Computed values

According to r²SCAN, VPd (P4/mmm) has a C11 of 292 GPa, a C12 of 11.2 GPa, a C13 of 116 GPa, a C33 of 265 GPa, a C44 of 104 GPa and a C66 of 23.5 GPa. At the r2SCAN+rVV10 level, Y6Bi3SbAs2 (C2/m) shows an E_form of -1.39 eV/atom. At the r2SCAN+rVV10 level, C15H12N6O3Zn (P-1) shows an atomic volume of 10.9 Å3/atom. At the r2SCAN shifted to the HSE06 gap level, Cs2AgP2O7 (Cc) shows a calculated offset of the absorption onset above the band gap of 0.00 eV, an E_onset (direct absorption, α = 10/μm) of 2.23 eV, a direct contribution to the absorption coefficient at 589 nm of 0.00 per μm and an ideal solar cell efficiency for a 0.5 μm thick absorber with direct absorption only of 14.6 %. According to r²SCAN, Sc2RhGe2 (P4/mbm) has an absorptive part of the interband relative permittivity at 0.5 eV of 26, an absorptive part of the interband relative permittivity at 0.75 eV of 19, an absorptive part of the interband relative permittivity at 1 eV of 19, an absorptive part of the interband relative permittivity at 1.25 eV of 18, an absorptive part of the interband relative permittivity at 1.5 eV of 14 and an absorptive part of the interband relative permittivity at 2 eV of 16. At the r²SCAN level, CoPd6Cu (Fm-3m) shows a local magnetic moment on Co of 2.29 μB and a local magnetic moment on Pd of 0.30 μB. According to r2SCAN+rVV10, Ba2CuPaS5 (Cmc2_1) has a 5p-projected electron count per Ba site in the occupied bands of 6.0, a Ba 5p-band center vs. VBM (occupied states) of -12.65 eV, a 3d-projected electron count per Cu site in the occupied bands of 9.7, a Cu 3d-band center vs. VBM (occupied states) of -1.96 eV, a 6d-projected electron count per Pa site in the occupied bands of 2.8 and a 5f-projected electron count per Pa site in the occupied bands of 1.7. At the r²SCAN level, heidornite (Na2Ca3B5O8(SO4)2(OH)2Cl) shows a 1s-projected electron count per H site in the occupied bands of 0.4, a H 1s-band center vs. VBM (occupied states) of -5.80 eV, a 2p-projected electron count per B site in the occupied bands of 1.1, a B 2p-band center vs. VBM (occupied states) of -5.04 eV, a 3p-projected electron count per S site in the occupied bands of 1.2 and a S 3p-band center vs. VBM (occupied states) of -6.28 eV.